Calculated properties

gaseous InMe2(O2CH), name: (formato)dimethylindium / G0W0@ωB97X-D3(BJ)//ωB97X-D3(BJ) (remark: not checked against measurements) / binding energy of occupied level 2 counted down from the HOMO, degenerate levels counted once: 10.7 eV / binding energy of occupied level 3 counted down from the HOMO, degenerate levels counted once: 11.2 eV / binding energy of occupied level 4 counted down from the HOMO, degenerate levels counted once: 13.5 eV / binding energy of occupied level 5 counted down from the HOMO, degenerate levels counted once: 14.1 eV / binding energy of occupied level 6 counted down from the HOMO, degenerate levels counted once: 15.1 eV / binding energy of occupied level 7 counted down from the HOMO, degenerate levels counted once: 15.8 eV
gaseous Al(SiH3)Cl2, name: dichloro(silyl)aluminium / G0W0@ωB97X-D3(BJ)//ωB97X-D3(BJ) (remark: not checked against measurements) / binding energy of occupied level 2 counted down from the HOMO, degenerate levels counted once: 11.9 eV / binding energy of occupied level 3 counted down from the HOMO, degenerate levels counted once: 12.2 eV / binding energy of occupied level 4 counted down from the HOMO, degenerate levels counted once: 12.7 eV / binding energy of occupied level 5 counted down from the HOMO, degenerate levels counted once: 13.0 eV / binding energy of occupied level 6 counted down from the HOMO, degenerate levels counted once: 13.6 eV / binding energy of occupied level 7 counted down from the HOMO, degenerate levels counted once: 15.2 eV
gaseous InH2(NEtMe), name: (ethylmethylamido)dihydridoindium / G0W0@ωB97X-D3(BJ)//ωB97X-D3(BJ) (remark: not checked against measurements) / binding energy of occupied level 2 counted down from the HOMO, degenerate levels counted once: 10.6 eV / binding energy of occupied level 3 counted down from the HOMO, degenerate levels counted once: 10.7 eV / binding energy of occupied level 4 counted down from the HOMO, degenerate levels counted once: 12.4 eV / binding energy of occupied level 5 counted down from the HOMO, degenerate levels counted once: 12.6 eV / binding energy of occupied level 6 counted down from the HOMO, degenerate levels counted once: 13.4 eV / binding energy of occupied level 7 counted down from the HOMO, degenerate levels counted once: 13.6 eV
gaseous Bi(OtBu)3, name: tris(tert-butoxo)bismuth / G0W0@ωB97X-D3(BJ)//ωB97X-D3(BJ) (remark: not checked against measurements) / binding energy of occupied level 2 counted down from the HOMO, degenerate levels counted once: 9.4 eV / binding energy of occupied level 3 counted down from the HOMO, degenerate levels counted once: 9.8 eV / binding energy of occupied level 4 counted down from the HOMO, degenerate levels counted once: 10.1 eV / binding energy of occupied level 5 counted down from the HOMO, degenerate levels counted once: 10.4 eV / binding energy of occupied level 6 counted down from the HOMO, degenerate levels counted once: 12.0 eV / binding energy of occupied level 7 counted down from the HOMO, degenerate levels counted once: 12.3 eV